DFT results

crystal, space group, functional, remark, E_form [eV/atom]
CaIrRuGe2, "I-4m2, #119", optB86b-vdW, -, -0.59
ScMnFe4, "F-43m, #216", HSE, -, 0.00
SrCu3Ag2, "P6/mmm, #191", vdW-DF-cx, -, -0.06
CaY3, P4/mmm, GGA-PBEsol, -, 0.07
CuAlSi2O6, R32, SevenNet-0 (machine-learned potential), -, -2.01
Ta2MoAsP2, "Amm2, #38", mBEEF, doubtful: it includes the strain energy of another functional's geometry, -0.65
Cs3AuI2, "I4/mmm, #139", GGA-PBEsol, -, -1.16
Ca3ZnO4, I4/mmm, rSCAN, doubtful: it includes the strain energy of another functional's geometry, -2.79
Ca2PdPt3, R-3m, PET-OMat-S (machine-learned potential), -, -0.90
BaAgZnAs2, "I-4m2, #119", rSCAN, -, -0.62
ZrPt2Zn, "P4/mmm, #123", SevenNet-0 (machine-learned potential), -, -0.85
Ga7P3Bi3Sb, "R3m, #160", GGA-PBEsol, -, -0.06